Calculated properties

Al8SbAs7 (F-43m), interstitial Cl, an ordered alloy, in the growth that favours it most, with chemical potentials relative to the elements of -2.19 eV for Cl / r²SCAN with HSE06 band edges (remark: a lower state may be missing; not checked against measurements) / formation energy in the +1 charge state with the Fermi level at the valence band maximum 2.63 eV / formation energy in the 0 charge state with the Fermi level at the valence band maximum 3.80 eV / formation energy in the -1 charge state with the Fermi level at the valence band maximum 4.03 eV / defect formation energy E^f for a mid-gap Fermi level 3.21 eV
cubic ordered Mg0.125Zn0.875Se (F-43m), Li atom occupying a Zn lattice site, at the 4b lattice site of an ordered alloy, with 4 selenium neighbours averaging 2.47 Å from the site, grown to favour this defect most, with lithium at a chemical potential of -2.13 eV and zinc at -1.67 eV, taking the pure elements as zero / r²SCAN with HSE06 band edges + a hydrogenic model with r²SCAN's band mass (remark: not checked against measurements) / formation energy in the 0 charge state with the Fermi level at the valence band maximum 1.16 eV